Compound & Method & Direct-transition absorption onset at α = 1 × 10⁴ cm⁻¹ [eV] & Calculated absorption onset relative to the band gap [eV] & Direct-transition absorption onset at α = 10 × 10⁴ cm⁻¹ [eV] & Optical absorption coefficient for vertical transitions at a wavelength of 589 nm [per μm] & Theoretical maximum power conversion efficiency of a 0.5 μm thick solar cell from direct absorption [%] \\
\hline
MnSiO3 clinopyroxene & r2SCAN+U shifted to the HSE06 gap & 5.28 & 1.02 & 7.05 & 0.00 & 0.0 \\